Computed values

## wurtzite GaN with B on 8.33% of the cation sites, (0001) film at -1% biaxial strain, one quasi-random Ga44B4N48 cell
r²SCAN+rVV10 results
remark: this method missed its lab check
optical permittivity perpendicular to c: 5.30
optical permittivity along c: 5.56

## lanthanum-doped wurtzite Al₀.₆₇Sc₀.₃₃N (16.7% of cation sites), (0001)-oriented film at -1% biaxial strain, single Al₂₄Sc₁₆La₈N₄₈ special quasirandom structure
r2SCAN meta-GGA results
remark: the same calculation in r2SCAN+rVV10 missed its lab check
optical permittivity perpendicular to c: 5.80
optical permittivity along c: 5.91

## wurtzite-type AlN with zinc substituted on 8.33% and hafnium on 8.33% of the cation sites, (0001)-oriented film at +3% biaxial strain, single Al₄₀Zn₄Hf₄N₄₈ special quasirandom structure
r2SCAN meta-GGA results
remark: the same calculation in r2SCAN+rVV10 missed its lab check
optical permittivity perpendicular to c: 4.67
optical permittivity along c: 4.91

## wurtzite-type AlN with magnesium substituted on 8.33% and titanium on 8.33% of the cation sites, relaxed lattice parameters and positions (zero stress), one Al₄₀Mg₄Ti₄N₄₈ SQS, no configurational averaging
r²SCAN+rVV10 results
remark: this method missed its lab check
optical permittivity perpendicular to c: 4.58
optical permittivity along c: 4.90

## wurtzite GaN with In on 33.3% of the cation sites, stress-free, one quasi-random Ga32In16N48 cell
r²SCAN+rVV10 results
remark: this method missed its lab check
optical permittivity perpendicular to c: 6.14
optical permittivity along c: 6.34

## lanthanum-doped wurtzite GaN (8.33% of cation sites), (0001)-oriented film at 0% biaxial strain, single Ga₄₄La₄N₄₈ special quasirandom structure
r2SCAN meta-GGA results
remark: the same calculation in r2SCAN+rVV10 missed its lab check
optical permittivity perpendicular to c: 5.81
optical permittivity along c: 5.94

## wurtzite AlN:Zr with 6.25% cation-site substitution and 2.08% of cation sites vacant for charge compensation, relaxed lattice parameters and positions (zero stress), one Al₄₄Zr₃N₄₈ SQS, no configurational averaging
r²SCAN+rVV10 results
remark: this method missed its lab check
optical permittivity perpendicular to c: 4.45
optical permittivity along c: 4.67

## boron-doped wurtzite Al₀.₆₇Sc₀.₃₃N (8.33% of cation sites), (0001)-oriented film at +3% biaxial strain, single Al₂₈Sc₁₆B₄N₄₈ special quasirandom structure
r2SCAN meta-GGA results
remark: the same calculation in r2SCAN+rVV10 missed its lab check
optical permittivity perpendicular to c: 5.16
optical permittivity along c: 5.47